First-principles data

| Formula | Symmetry | System | Theory | Remark | Result | experiment |
|---|---|---|---|---|---|---|
| C15 HfV2 | Fd-3m | neutral Hf-on-V antisite, 24-atom cell | PBEsol | - | DOS near EF (about ±0.4 eV) 1.756 states/eV per atom | - |
| HfTiO4 | P2/c | - | PBE | - | direction-averaged optical dielectric constant 5.219; long-wavelength index of refraction (isotropic average) 2.284 | HfTiO4 (orthorhombic, Pbcn): refractive index = 2.2 (film, at 550 nm, annealed, XPS Hf:Ti 0.38:0.62) |
| rocksalt EuS | - | Sb substitutional on S, dopant: Sb, 6.25% | PBE | - | a-axis length 5.887 angstrom; average distance from the dopant site to its 6 nearest neighbors 3.044 angstrom; relative change in mean atomic volume 2.674 % | - |
| GeSb₂Se₂Te₂ | No. 160 | 2D sheet, 1 monolayer | PBEsol | doubtful | electron affinity χ 4.6 eV | - |
| HfZrSnSe₆ | - | neutral Hf on the Zr site in a sheet, supercell of 36 atoms | PBE | - | ionization potential (IP) 5.8 eV | - |
| BiInS₃ | No. 11 | (010) facet, thickness t = 3.9 Å | PBEsol | - | electron affinity χ 3.8 eV | - |
| Li₂TaNbO₆ | No. 146 | - | RPBE | - | theoretical maximum gap around the Fermi energy 4.141 eV; theoretical gap between the highest occupied and lowest unoccupied levels 4.141 eV | - |
| omeiite (OsAs₂) | - | Ge substitutional on As, 1 out of 16 | r²SCAN | - | a-axis length 5.437 angstrom; b 6.218 angstrom; cell length c 3.036 angstrom; average distance from the dopant site to its 4 nearest neighbors 2.511 angstrom; relative change in mean atomic volume 0.288 % | - |
| Ga₂Al₂Sb₃As | No. 6 | - | LDA | - | alloy formation enthalpy from the R3m parent compounds GaAlSb₂ and GaAlAs₂ 12.37 meV/atom | - |
| wurtzite CdS | No. 186 | (112̄0) facet, thickness t = 10.5 Å | MACE-MPA-0 (machine-learned potential) | - | surface formation energy 0.3 J m-2 | - |
| Mg₂TiGeO₆ | No. 146 | Ga substitutional on Ge, 1 out of 4 | PBE | - | total magnetic moment per cell 0.932 μB; maximum local spin moment 0.082 μB | - |
| CdI2-type MgCl₂ | - | neutral Li interstitial defect, 27-atom supercell, Mg-rich conditions | PBE+D3(BJ) | - | ΔEf 1.6 eV | - |
| Bi₂Sb₄Se₆Te₃ | No. 12 | 2D sheet, 1 monolayer | r²SCAN | - | theoretical bandgap 1.0 eV | - |
| In₂GaAlO₆ | No. 187 | Si substitutional on Al, 1 out of 4 | PET-OMat-S (machine-learned potential) | - | ΔE_sub 1.7 eV | - |
| MgAl₃ | No. 65 | - | PBEsol | - | a-axis length 5.817 angstrom; b 8.196 angstrom; cell length c 2.938 angstrom | - |
| Sc₂AlN₃ | No. 36 | - | PBEsol | without LO-TO splitting | highest optical phonon frequency at Γ 711 1/cm | - |
| FeCo | No. 187 | (112̄0) facet, thickness t = 6.1 Å | SevenNet-l3i5 (machine-learned potential) | - | surface formation energy 3.4 J m-2 | - |
| HfZrNb₄C₂N₄ | No. 12 | - | r²SCAN | - | average bond length from Zr to its 6 closest atoms 2.273 angstrom; average bond length from Hf to its 6 closest atoms 2.239 angstrom | - |
| PdZnAl₄ | No. 166 | neutral Pd vacancy defect, supercell of 24 atoms | WC | - | DOS near EF (about ±0.4 eV) 0.332 states/eV per atom | - |
| CdZnO₂ | No. 156 | (112̄0) facet, thickness t = 3.4 Å | PBE+D3(BJ) | doubtful: it includes the strain energy of another functional's geometry | surface formation energy 1.0 J m-2 | - |
| LaIn₃ | No. 221 | - | PBEsol | - | DOS near EF (about ±0.2 eV) 0.523 states/eV per atom | - |
| TiPd₂Ag | No. 59 | (100) facet, thickness t = 9.2 Å | PBE | - | DOS near EF (about ±0.2 eV) 0.684 states/eV per atom | - |
| InGaSe₂ | No. 187 | Ge substitutional on Ga, dopant: Ge, 25% | PBE+D3(BJ) | - | a-axis length 3.935 angstrom; cell length c 16.25 angstrom; average distance from the dopant site to its 4 nearest neighbors 2.526 angstrom; relative change in mean atomic volume 1.348 % | - |
| Ta₄N₅ | No. 87 | (001) facet, thickness t = 4.3 Å | PBE | - | work function Φ 3.1 eV | - |
| Cs2TiPCl | P-6m2 | (11-20) surface, 6.4 Å film | PBEsol | - | electron affinity χ 2.6 eV | - |
| ScSbSTe₂ | No. 8 | 2D sheet, number of layers: 2 | HSEsol | doubtful: the step to a band edge, which was taken from another method's bands, may not hold here | ionization potential (IP) 4.9 eV | - |
| Zr₂Co₂BiSb | No. 115 | - | PBEsol | - | mass density 9.319 g cm⁻³; average nearest-neighbour interatomic distance 2.626 angstrom; average bond length from Bi to its 4 closest atoms 2.656 angstrom; average bond length from Sb to its 4 closest atoms 2.611 angstrom | - |
| YAlO₃ | No. 74 | Sc substitutional on Y, 1 out of 8 | PBE | - | a-axis length 5.242 angstrom; b 7.500 angstrom; cell length c 5.252 angstrom; average distance from the dopant site to its 5 nearest neighbors 2.188 angstrom; relative change in mean atomic volume -0.624 % | - |
| CaF2-type NiSi₂ | - | (111) facet, thickness t = 12.4 Å | PBEsol | - | DOS near EF (about ±0.2 eV) 0.316 states/eV per atom | - |
| Mg₂Hg₂SeS₃ | No. 42 | Br substitutional on S (site 1 of 2), 1 out of 12 | PET-MAD-S 1.6 (machine-learned potential) | - | ΔE_sub -0.2 eV | - |
| Nb2W2Mo | C2/m | (100) surface, 6.5 Å film | PBEsol | doubtful: it includes the strain energy of another functional's geometry | surface formation energy 3.3 J m-2 | - |
| Sm | No. 194 | (0001) facet, thickness t = 6.1 Å | SevenNet-l3i5 (machine-learned potential) | - | surface formation energy 0.4 J m-2 | - |